Computed values

SnPd₂Li (No. 225)
functional: PET-OMat-S (machine-learned potential)
lowest optical phonon at the zone centre (negative if imaginary): 106.9 cm⁻¹

AlInZn₃S₆ (No. 160)
functional: LDA
formation energy: -0.88 eV/atom

AgCu₂Ru₃ (No. 156)
functional: PBEsol
formation energy: 0.28 eV/atom

Mg2HgZn5Se8 (P3m1), +3% uniaxial strain along [11-20], other dimensions held
functional: r²SCAN
lowest optical phonon at the zone centre (negative if imaginary): 18.25 cm⁻¹